Computed values

[DFT (r2SCAN)] TlScF₆ (#148): elastic modulus C33 = 58.10 GPa, elastic modulus C44 = 35.01 GPa, Poisson's ratio from the Hill-averaged bulk and shear moduli = 0.059, longitudinal wave speed cL in a polycrystal = 2.802 km/s, isotropic aggregate VS = 1.918 km/s, elastic Debye temperature θD = 250.5 K
[DFT-PBEsol] Rh₃Mg₂In (#123): elastic modulus C33 = 215.0 GPa, elastic modulus C44 = 87.15 GPa, Poisson's ratio from the Hill-averaged bulk and shear moduli = 0.280, longitudinal wave speed cL in a polycrystal = 5.261 km/s, isotropic aggregate VS = 2.909 km/s, elastic Debye temperature θD = 389.8 K
[DFT-PBEsol] Ca₂Ag₈BiSb (#115): elastic modulus C33 = 107.3 GPa, elastic modulus C44 = 33.85 GPa, Poisson's ratio from the Hill-averaged bulk and shear moduli = 0.349, longitudinal wave speed cL in a polycrystal = 3.703 km/s, isotropic aggregate VS = 1.782 km/s, elastic Debye temperature θD = 218.1 K
[DFT-PBEsol] Rb₂CaBr₂I₂ (#139): elastic modulus C33 = 26.45 GPa, elastic modulus C44 = 3.18 GPa, Poisson's ratio from the Hill-averaged bulk and shear moduli = 0.309, longitudinal wave speed cL in a polycrystal = 2.565 km/s, isotropic aggregate VS = 1.348 km/s, elastic Debye temperature θD = 130.3 K
[DFT-PBEsol] Sr₂NiAg (#194): elastic modulus C33 = 29.31 GPa, elastic modulus C44 = 5.82 GPa, Poisson's ratio from the Hill-averaged bulk and shear moduli = 0.329, longitudinal wave speed cL in a polycrystal = 2.907 km/s, isotropic aggregate VS = 1.467 km/s, elastic Debye temperature θD = 154.9 K
[DFT (r2SCAN)] V₅CuOs₄ (#123): elastic modulus C33 = 326.5 GPa, elastic modulus C44 = 131.1 GPa, Poisson's ratio from the Hill-averaged bulk and shear moduli = 0.333, longitudinal wave speed cL in a polycrystal = 5.568 km/s, isotropic aggregate VS = 2.784 km/s, elastic Debye temperature θD = 392.2 K
[hybrid DFT (HSE06)] ordered ScGa₀.₅Al₁.₅ (#166): elastic modulus C33 = 180.4 GPa, elastic modulus C44 = 76.37 GPa, Poisson's ratio from the Hill-averaged bulk and shear moduli = 0.190, longitudinal wave speed cL in a polycrystal = 7.136 km/s, isotropic aggregate VS = 4.416 km/s, elastic Debye temperature θD = 555.1 K
[rVV10] HfNbSe4 (P-3m1): elastic modulus C33 = 49.68 GPa, elastic modulus C44 = 13.85 GPa, Poisson's ratio from the Hill-averaged bulk and shear moduli = 0.234
[DFT (r2SCAN)] ordered CsBaAs₀.₅Sb₀.₅ (#99): elastic modulus C33 = 24.70 GPa, elastic modulus C44 = 2.55 GPa, Poisson's ratio from the Hill-averaged bulk and shear moduli = 0.333, longitudinal wave speed cL in a polycrystal = 2.245 km/s, isotropic aggregate VS = 1.123 km/s, elastic Debye temperature θD = 102.2 K
[DFT (r2SCAN)] Zr6CBi (R-3): elastic modulus C33 = 187.1 GPa, elastic modulus C44 = 53.81 GPa, Poisson's ratio from the Hill-averaged bulk and shear moduli = 0.280, longitudinal wave speed cL in a polycrystal = 4.968 km/s, isotropic aggregate VS = 2.748 km/s, elastic Debye temperature θD = 328.2 K
[DFT-PBEsol] Mg₂ZrCu₄Ge (#123): elastic modulus C33 = 147.7 GPa, elastic modulus C44 = 65.18 GPa, Poisson's ratio from the Hill-averaged bulk and shear moduli = 0.286, longitudinal wave speed cL in a polycrystal = 5.066 km/s, isotropic aggregate VS = 2.775 km/s, elastic Debye temperature θD = 373.0 K
[DFT-PBEsol] Au₈Li (#139): elastic modulus C33 = 172.6 GPa, elastic modulus C44 = 37.58 GPa, Poisson's ratio from the Hill-averaged bulk and shear moduli = 0.416, longitudinal wave speed cL in a polycrystal = 3.290 km/s, isotropic aggregate VS = 1.247 km/s, elastic Debye temperature θD = 165.3 K
[DFT-PBEsol] GaAl₂C (#194): elastic modulus C33 = 227.1 GPa, elastic modulus C44 = 21.64 GPa, Poisson's ratio from the Hill-averaged bulk and shear moduli = 0.289
[hybrid DFT (HSE06)] CsBaP (P4/nmm): elastic modulus C33 = 30.48 GPa, elastic modulus C44 = 1.69 GPa, Poisson's ratio from the Hill-averaged bulk and shear moduli = 0.356
[DFT (r2SCAN)] Ta7Pd6 (R-3m): elastic modulus C33 = 386.5 GPa, elastic modulus C44 = 75.39 GPa, Poisson's ratio from the Hill-averaged bulk and shear moduli = 0.309, longitudinal wave speed cL in a polycrystal = 4.950 km/s, isotropic aggregate VS = 2.600 km/s, elastic Debye temperature θD = 340.2 K
[DFT-PBEsol] KLaTi₂O₆ (#123): elastic modulus C33 = 352.6 GPa, elastic modulus C44 = 99.26 GPa, Poisson's ratio from the Hill-averaged bulk and shear moduli = 0.263, longitudinal wave speed cL in a polycrystal = 7.994 km/s, isotropic aggregate VS = 4.535 km/s, elastic Debye temperature θD = 659.6 K
[DFT (r2SCAN)] Mg₃HfAu₄ (#123): elastic modulus C33 = 131.5 GPa, elastic modulus C44 = 58.19 GPa, Poisson's ratio from the Hill-averaged bulk and shear moduli = 0.367
[DFT (r2SCAN)] YSc₂SiC (#123): elastic modulus C33 = 228.0 GPa, elastic modulus C44 = 65.23 GPa, Poisson's ratio from the Hill-averaged bulk and shear moduli = 0.186, longitudinal wave speed cL in a polycrystal = 7.457 km/s, isotropic aggregate VS = 4.630 km/s, elastic Debye temperature θD = 570.3 K
[DFT-PBEsol] PdRu (#164): elastic modulus C33 = 428.1 GPa, elastic modulus C44 = 60.57 GPa, Poisson's ratio from the Hill-averaged bulk and shear moduli = 0.338, longitudinal wave speed cL in a polycrystal = 5.596 km/s, isotropic aggregate VS = 2.770 km/s, elastic Debye temperature θD = 384.6 K
[SG4] SrPbTe2 (P4/mmm), on the lattice of CaPbTe2: elastic modulus C33 = 136.0 GPa, elastic modulus C44 = 8.58 GPa, Poisson's ratio from the Hill-averaged bulk and shear moduli = 0.309
[DFT-PBEsol] Hf4GaGeB2 (P-6m2): elastic modulus C33 = 188.0 GPa, elastic modulus C44 = 89.14 GPa, Poisson's ratio from the Hill-averaged bulk and shear moduli = 0.242, longitudinal wave speed cL in a polycrystal = 4.592 km/s, isotropic aggregate VS = 2.680 km/s, elastic Debye temperature θD = 345.0 K
[DFT-PBEsol] TiW₄ (#87): elastic modulus C33 = 471.5 GPa, elastic modulus C44 = 107.2 GPa, Poisson's ratio from the Hill-averaged bulk and shear moduli = 0.312, longitudinal wave speed cL in a polycrystal = 5.070 km/s, isotropic aggregate VS = 2.649 km/s, elastic Debye temperature θD = 353.4 K
[DFT-PBEsol] Ti₆Ga₂C (#123): elastic modulus C33 = 200.4 GPa, elastic modulus C44 = 86.50 GPa, Poisson's ratio from the Hill-averaged bulk and shear moduli = 0.258, longitudinal wave speed cL in a polycrystal = 6.753 km/s, isotropic aggregate VS = 3.855 km/s, elastic Debye temperature θD = 520.2 K
[r2SCAN+D3(BJ)] ordered MoS₀.₅Se₀.₅Te (#156): elastic modulus C33 = 51.66 GPa, elastic modulus C44 = 16.77 GPa, Poisson's ratio from the Hill-averaged bulk and shear moduli = 0.212
[DFT (r2SCAN)] Ti2HfC (P63/mmc): elastic modulus C33 = 233.9 GPa, elastic modulus C44 = 56.30 GPa, Poisson's ratio from the Hill-averaged bulk and shear moduli = 0.279, longitudinal wave speed cL in a polycrystal = 5.500 km/s, isotropic aggregate VS = 3.045 km/s, elastic Debye temperature θD = 406.6 K
[DFT (r2SCAN)] NaScTe₂ (#166), on the lattice of NaLuTe2: elastic modulus C33 = 42.54 GPa, elastic modulus C44 = 15.70 GPa, Poisson's ratio from the Hill-averaged bulk and shear moduli = 0.217, longitudinal wave speed cL in a polycrystal = 3.466 km/s, isotropic aggregate VS = 2.085 km/s, elastic Debye temperature θD = 219.3 K
[hybrid DFT (HSE06)] La₂Y₂In₂O (#139): elastic modulus C33 = 103.5 GPa, elastic modulus C44 = 30.43 GPa, Poisson's ratio from the Hill-averaged bulk and shear moduli = 0.233, longitudinal wave speed cL in a polycrystal = 4.365 km/s, isotropic aggregate VS = 2.574 km/s, elastic Debye temperature θD = 281.4 K
[DFT (r2SCAN)] Mo₂CrTiN₄ (#164): elastic modulus C33 = 758.5 GPa, elastic modulus C44 = 223.7 GPa, Poisson's ratio from the Hill-averaged bulk and shear moduli = 0.236, longitudinal wave speed cL in a polycrystal = 9.134 km/s, isotropic aggregate VS = 5.366 km/s, elastic Debye temperature θD = 837.6 K
[hybrid DFT (HSE06)] Cs₂LuScTe₄ (#166): elastic modulus C33 = 59.16 GPa, elastic modulus C44 = 19.14 GPa, Poisson's ratio from the Hill-averaged bulk and shear moduli = 0.249, longitudinal wave speed cL in a polycrystal = 3.118 km/s, isotropic aggregate VS = 1.802 km/s, elastic Debye temperature θD = 178.3 K
[DFT (r2SCAN)] CsGaCdCl6 (P312): elastic modulus C33 = 23.33 GPa, elastic modulus C44 = 6.54 GPa, Poisson's ratio from the Hill-averaged bulk and shear moduli = 0.343, longitudinal wave speed cL in a polycrystal = 3.056 km/s, isotropic aggregate VS = 1.495 km/s, elastic Debye temperature θD = 157.4 K
[DFT (r2SCAN)] La₂Lu₂Ge₂O (#139): elastic modulus C33 = 143.6 GPa, elastic modulus C44 = 32.74 GPa, Poisson's ratio from the Hill-averaged bulk and shear moduli = 0.259, longitudinal wave speed cL in a polycrystal = 4.252 km/s, isotropic aggregate VS = 2.426 km/s, elastic Debye temperature θD = 280.8 K
[DFT (r2SCAN)] ZrVSb (#139): elastic modulus C33 = 228.9 GPa, elastic modulus C44 = 44.50 GPa, Poisson's ratio from the Hill-averaged bulk and shear moduli = 0.330, longitudinal wave speed cL in a polycrystal = 5.177 km/s, isotropic aggregate VS = 2.609 km/s, elastic Debye temperature θD = 323.6 K